First-principles data

Experimentally, MgAl (phase not stated) has a band gap of 0 eV (metallic, no gap). Within AM05, MgAl (Pmma) is found to have a calculated band gap of 0.0 eV. Within rSCAN, the (0001) surface of Pt2Si3 (P63/mmc) (6.0 Å film) is found to have a calculated band gap of 0.0 eV. ScInAlGaN4 (Pm, monoclinic) was studied in RPBE, where its calculated band gap equals 2.0 eV. In the lab, Si0.5Ge0.5 (alloy, amorphous) shows an optical gap of 1.43 eV (film, hydrogenated a-Si,Ge:H, about 50 at.% Ge, magnetron sputtered, Tauc plot). a wurtzite Si0.5Ge0.5(11-20) slab (P6_3mc, hexagonal) (9.9 Å film with H-terminated surfaces) was studied in HSE06@PBE, where its calculated band gap equals 1.9 eV. Within HSE06@PBE, an ordered Hf0.5Zr0.5O2(100) slab (I-4m2, tetragonal) (slab thickness = 6.0 Å) is found to have a calculated band gap of 5.6 eV. Within LDA, the (010) surface of TiVCo2Si2 (P21/m) (7.2 Å film) is found to have a calculated band gap of 0.0 eV. Within r2SCAN, Sr2HfZrO6 (Pmna, orthorhombic) is found to have a calculated band gap of 4.3 eV. Within GLLB-SC, AuAlSe2 (Pmn2_1, orthorhombic) is found to have a calculated band gap of 0.9 eV. When bulk TiO2 (brookite, Pbca) is measured, the band gap is 3.2 eV (direct). A (010) slab of brookite (TiO2) (slab thickness = 9.3 Å) was studied in HSE06, where its calculated band gap equals 4.2 eV. Within r2SCAN, an Al2InGaTe3Se(010) slab (Immm, orthorhombic) (slab thickness = 5.8 Å) is found to have a calculated band gap of 0.0 eV. In experiments on bulk Sb2S3 (orthorhombic, Pnma), the band gap is 1.72 eV (298 K, direct). Within HSEsol, a sheet of Sb2S3 (R-3m) (1 layer) is found to have a calculated band gap of 1.2 eV. Within PBE, the (010) surface of Hf4ZrN5 (Immm) (4.5 Å film) is found to have a calculated band gap of 0.0 eV. Within r2SCAN, a CaAg(010) slab (Cmcm, orthorhombic) (slab thickness = 17.1 Å) is found to have a calculated band gap of 0.0 eV. Within PBE, Zr3VC2N2 (C2/m) is found to have a calculated band gap of 0.0 eV. An atomically thin sheet of MgCaCl4 (P2/m, monoclinic) (2-layer stack) was studied in HSE06@PBE, where its calculated band gap equals 6.8 eV. Within LDA (VWN), L10 FePt (P4/mmm) is found to have a calculated band gap of 0.0 eV.